{"formula": "bare Cu(100)", "case": "ordered monolayer of the phosphonic acid C4H11O3P (R-PO(OH)2 → RPO3* + H2, R = butyl), 3.94 molecules per nm², 1 per cell", "xc": "r2SCAN+rVV10 on rev-vdW-DF2 geometries", "remark": "this kind of calculation missed its lab check; such changes were mostly too negative", "coating-induced work function change [eV]": -0.02}
{"formula": "bare monoclinic HfO2(-111)", "case": "ordered monolayer of the carboxylic acid C19H38O2 (R-COOH → RCOO* + H*, R = octadecyl, H* on a surface anion), 4.58 molecules per nm², 2 per cell", "xc": "optB88-vdW on rev-vdW-DF2 geometries", "remark": "this kind of calculation missed its lab check; such changes were mostly too negative", "work function change upon coating (vacuum level shift, no band bending) [eV]": -1.51}
{"formula": "hydroxylated α-Al2O3(0001), with 15.3 bridging OH per nm²", "case": "ordered monolayer of the silanetriol C12H25F3O3Si (O-H* + R-Si(OH)3 → O-Si(OH)2R* + H2O, R = 12,12,12-trifluorododecyl), 3.41 molecules per nm², 2 per cell", "xc": "r2SCAN+rVV10 on rev-vdW-DF2 geometries", "remark": "this kind of calculation missed its lab check; such changes were mostly too negative; the silanes aren't cross-linked", "work function change upon coating (vacuum level shift, no band bending) [eV]": 2.76}